DFT results

The etch step (*Si)3SiCl + NH3(g) → (*Si)3Si(NH2) + HCl(g) (NH3 replacing Cl) on Si(111) with a single chlorine atom chemisorbed on each first-layer silicon atom (1.15 nm² slab model) was studied in r²SCAN+rVV10, where its change in zero-point energy from the adsorbed reactant to the transition state equals 0.03 eV, its ZPE correction to the transition-state energy relative to the separated reactants equals 0.05 eV, its change in zero-point energy upon adsorption, before reaction equals 0.02 eV and its ZPE contribution to the overall reaction energy (reactants and products both separated) equals -0.10 eV.
The reaction I* + H* → HI(g) (recombinative desorption) at the two atoms of one dimer (Ge-I and Ge-H) on otherwise Cl-passivated Si(001)-(2 × 1) surface (lateral cell size 2.36 nm²) was studied in r²SCAN+rVV10, where its ΔZPE‡ equals -0.07 eV and its ΔZPE of the reaction to the separated products equals -0.09 eV.
Within r²SCAN+rVV10, the etch step (*O)SiF3 + HF(g) → *OH + SiF4(g) (HF breaking the last Si-O back bond, with a neighbouring group of the surface as the proton's relay; once the site has reacted with 2 HF) on α-quartz SiO$_{2}$(10$\bar{1}$0) with a vicinal silanol density of 7.6 nm⁻² (1.31 nm² slab model) (remark: other bonds change too; the saddle covers only a later part of the step) is found to have a change in zero-point energy from the adsorbed reactant to the transition state of 0.03 eV and a ZPE correction to the transition-state energy relative to the separated reactants of 0.11 eV.
Within r²SCAN+rVV10, the etch step (*Ge)2Ge(OH)2 + H2O(g) + H2O(g) → (*Ge)Ge(OH)3 + *GeH + H2O(g) (H2O breaking the Ge-Ge back bond, with a second H2O as the proton's relay; once the site has reacted with 1 H2O) on Ge(100)-(2×1):H with one H per dimer atom (1.28 nm² slab model) is found to have a change in zero-point energy from the adsorbed reactant to the transition state of -0.16 eV, a ZPE correction to the transition-state energy relative to the separated reactants of 0.05 eV, a zero-point correction ΔE$_{ZPE}$ to the adsorption energy of the co-adsorbed reactant pair of 0.21 eV and a ZPE contribution to the overall reaction energy (reactants and products both separated) of 0.00 eV.